indium phosphide, C-on-P substitution paired with a C-on-P substitution, spin-1/2 center with charge +1, near-Cs symmetry by HSE06 hybrid DFT (remark: this charge is never the stable one) => net spin magnetization summed over all C sites 0.00 electrons, net spin magnetization summed over all In sites 0.61 electrons, net spin magnetization summed over all P sites 0.39 electrons
carbon (Fd-3m, no. 227), lattice vacancy paired with a Sn substitutional, defect charge +1, spin quantum number 1/2, local symmetry approx. C2h by DD-PBE0 on HSE06 geometries => net spin magnetization summed over all C sites 1.00 electrons, net spin magnetization summed over all Sn sites 0.00 electrons